DFT results

| Compound | Case | Functional | Remark | ¹⁷O NMR quadrupolar coupling parameter C_Q [MHz] |
|---|---|---|---|---|
| amorphous InGaZnO4 | O atom (bonded to 1 Ga and 2 Zn; 1.85 Å from the defect) at interstitial H (charge +1; as a hydroxyl; nearest metals Ga at 2.3 Å, Ga at 2.4 Å, Zn at 2.6 Å, Zn at 2.6 Å and Ga at 2.9 Å) | HSE06 on r2SCAN geometries | such values missed their lab check; a learned potential made the glass | -4.90 |